Computed values

zirconium trialuminide (space group I4/mmm, No. 139), random distribution of aluminum vacancies, D023 structure, 2.9 per 100 lattice sites, or 4% of the Al sites by PBEsol -> typical nearest-neighbour Zr–Zr separation 3.97 angstrom, typical interatomic distance from zirconium to the closest aluminum atom 2.81 angstrom, typical nearest-neighbour Al–Al separation 2.81 angstrom